First-principles data

According to DFT (r2SCAN), Si: the Si(001) surface with 1 B, 1 Cl and 2 H added, structure 42769b has an energy referenced to the starting point of -0.64 eV.